* Ga2Sb [#194], [0001] axis strained uniaxially by +1.2%: HSE06 hybrid DFT lowest optical phonon at the zone centre (negative if imaginary) -28.55 cm⁻¹
* AlBAsSb [#25]: DFT (PBEsol) lowest optical phonon at the zone centre (negative if imaginary) 66.31 cm⁻¹, mean lattice thermal conductivity at 300 K 41.17 W/(m K), mean lattice thermal conductivity at 300 K with a single isotope of each element 42.30 W/(m K)